Simulation summary

| Compound | Space group | System | Theory | Remark | Result |
|---|---|---|---|---|---|
| gaseous GeMe3(CH2Ph)⁺ | - | doublet, cation of: (benzyl)trimethylgermane | ωB97X-D3(BJ) | - | zero-point energy 6.255 eV |
| Sn-substituted 3C-SiC (F-43m, 1.56% of the C sublattice, dopant concentration 7.6×10²⁰ cm⁻³) | - | periodic dopants in charge state q = 0, undoped lattice parameters from r2SCAN, w/o SOC | HSE06 on r2SCAN geometries | not checked against measurements | doped-to-undoped conduction band velocity ratio at the filling level for one electron per dopant, corrected for supercell band folding 1; spectral weight of the unfolded conduction band at the level corresponding to one electron per dopant 92 %; proportion of conduction-band wavefunction weight on Sn sites at EF assuming one electron per dopant 2.6 %; site-projected conduction-band weight (replaced atom, before doping, at the level reached with one electron per dopant) 0.4 % |
| MoP (molybdenum phosphide) | P-6m2, No. 187 | unsupported Ø 0.48 nm nanowire with [0001] axial orientation, made, longitudinal transport at 300 K, one 4-atom Mo2P2 unit per period | r2SCAN | not checked against measurements; partly reconstructed from the ideal cut; gapped, so only thermal carriers conduct and the value is very unsure | ballistic conductance 0.0001 G₀; ballistic conductance per unit cross-sectional area 0.000 ×10¹⁵ S/m²; Sharvin conductance per unit area relative to the bulk value 0.0001; ratio of electrical conductivity to that of the bulk for a common constant relaxation time 0.000 |
| polar orthorhombic HfO2 (space group Pca2_1) with 6.25% of the cations replaced by La and 3.12% by Mo | - | cell and ions relaxed to zero stress, single Hf29La2MoO64 SQS cell, single-domain state, 1 along the long axis, 3 along P measured from the fluorite phase | HSE06 | not checked against measurements | 33 component of the piezoelectric strain tensor d -2.1 pm/V; 31 component of the piezoelectric strain tensor d -10.2 pm/V; 32 component of the piezoelectric strain tensor d -1.8 pm/V; 15 component of the piezoelectric strain tensor d -8.8 pm/V; 24 component of the piezoelectric strain tensor d 5.1 pm/V; d33,f (clamped film, along c) -4.45 pm/V |
| CCHC(C)CH(C)O adsorbed on Ru(10-11) | - | - | optB88-vdW//rev-vdW-DF2 | the same calculation in rev-vdW-DF2 missed its lab check | ΔEf (vs. CH4(g), H2O(g), H2(g)) 6.44 eV |
| the gas-phase oxidative addition RhCp(CO) + H2O → RhHCp(OH)(CO) | - | - | transition-state theory with Eckart tunneling on PW6B95-D3(BJ)//ωB97X-D3(BJ) | the same calculation in ωB97M-V missed its lab check on rates; may be far slower at low pressure | log10 of the high-pressure-limit rate constant (cm³ molecule⁻¹ s⁻¹) at 100 °C -17.0; log10 of the high-pressure-limit rate constant (cm³ molecule⁻¹ s⁻¹) at 200 °C -16.4; log10 of the high-pressure-limit rate constant (cm³ molecule⁻¹ s⁻¹) at 300 °C -15.9; log10 of the high-pressure-limit rate constant (cm³ molecule⁻¹ s⁻¹) at 400 °C -15.5 |
| Si–N bond cleavage by F⁻ in the silicon nitride cluster model Si(NH2)3-NHSi(NH2)3 in aqueous solution | - | plus 3 explicit H2O, etchant conc. 1 M, proceeding associatively | LC-ωPBE-D3(BJ)/SMD//B3LYP-D4 | this method missed its lab check; the change with temperature is unreliable; ωB97M-V's Si-N barriers are far below those from measured etch rates | log10 of the pseudo-first-order Eyring rate constant per bond in s⁻¹ at 80 °C and 1 mol/L etchant -1.1 |
| MoF3/Mo(321) adsorption system | - | - | optB88-vdW//rev-vdW-DF2 | the same calculation in rev-vdW-DF2 missed its lab check on binding energies; some starts fell apart, so it may be short-lived | free energy of adsorption with harmonic vibrational contributions at 200 °C and 10 Pa -3.70 eV; free energy of adsorption with harmonic vibrational contributions at 300 °C and 10 Pa -3.42 eV; free energy of adsorption with harmonic vibrational contributions at 400 °C and 10 Pa -3.14 eV |
| TiSi2 (titanium disilicide) | Fddd, No. 70 | C54 structure, b < a < c, uniaxial strain perpendicular to (100), in-plane lattice parameters fixed | r2SCAN | not checked against measurements | uniaxial-strain ideal strength σ_ideal at the first Cauchy stress maximum 21.0 GPa; nominal tensile strain at the stress maximum 11.2 %; ideal strength normalized by the longitudinal modulus 0.064 |
| bromellite (beryllium oxide) | - | Li interstitial defect, charge +1, defect conc. 1E20 cm-3, w/o free-carrier scattering | PBEsol (partly with r2SCAN force constants) + T-matrix and Boltzmann transport | the same calculation in r2SCAN missed its lab check on dopants that give free carriers; the defect's scattering is probably a little low | κ_lat perpendicular to c at 300 K 254 W/mK; lattice contribution to the thermal conductivity in the c direction at 300 K 248 W/mK |
| hydroxylated (101) surface of α-cristobalite SiO2, 4.9 OH nm⁻², all single silanols | - | reaction O-Hf(NEtMe)3* + NH2 → O-Hf(NEtMe)2(NMeCHMe)* + NH3 (hydrogen abstraction by a radical; following O-H* + Hf(NEtMe)4 → O-Hf(NEtMe)3* + HNEtMe; the grafted Hf is bonded to one O and one OH of the surface), slab model with a 1.63 nm² lateral cell | ωB97M-V//r2SCAN+rVV10 | not checked against measurements | precursor-state adsorption energy before reaction (negative = bound) 0.01 eV; reaction energy with both reactants and products at infinite separation -0.83 eV; reaction energy excluding product desorption (separated reactants to adsorbed products) -0.96 eV; E_des (product) 0.13 eV |
| hydroxylated monoclinic ZrO2 (-111) surface with a bridging OH density of 4.5 nm⁻² | - | reaction O-H* + MoO2Cl2 → O-MoO2Cl* + HCl at a full inhibitor layer of trimethoxy(propyl)silane (bound by Si(nPr)(OMe)3 + H* → SiC5H13O2* + CH4O; 2.3 per nm²), surface cell area 1.33 nm², p = 10 Pa | transition-state theory on r2SCAN+rVV10 | not checked against measurements; no saddle was found; the products lie above the transition state; with estimated vibrations | log10 of the reactive sticking coefficient at 400 °C -8.6 |
| Nb (niobium) | Im-3m, No. 229 | niobium vacancy at the unstable stacking fault (USF) on (110) for a slip vector of 1/2[1-11] | r2SCAN | - | relaxation volume far from the fault -8.0 Å3 |
| clean W(110) | - | reaction EtOH → OEt* + H* (by O-H scission; EtOH = ethanol), surface cell area 1.13 nm², p = 10 Pa | transition-state theory on r2SCAN+rVV10 | this method missed its lab check on sticking probabilities | activation energy for reaction out of the adsorbed state from the Arrhenius equation at 250 °C 0.15 eV; log10 of the pre-exponential factor for the reaction from the adsorbed state in s⁻¹ at 250 °C 12.6; log10 of the surface reaction rate constant relative to the adsorbed state, k in s⁻¹, T = 250 °C 11.1; lg(k_rev/s⁻¹), T = 250 °C -4.9; log10 of the reactive sticking coefficient at 250 °C 0.0 |
| second intermediate in the aqueous cleavage of the Si-O bond of SiF3-OB(OH)3⁻ (a cluster model of borosilicate glass) by OH⁻ | - | 3 further explicit waters, etchant at 1 mol/L, associative path; at this point: adduct | B3LYP-D4/C-PCM | continuum solvation is poor at so high a charge | silicon–oxygen separation along the bond to the leaving group 1.719 Å |
| aqueous cleavage of the Si-O bond of Si(SiH3)3-OH (a cluster model of silicon) by F⁻ | - | plus 3 explicit H2O, etchant conc. 1 M, proceeding associatively | DLPNO-CCSD(T)/CBS//B3LYP-D4 plus ωB97M-V/SMD solvation | this method missed its lab check; the change with temperature is unreliable | log10 of the pseudo-first-order Eyring rate constant per bond in s⁻¹ at 80 °C and 1 mol/L etchant -2.5 |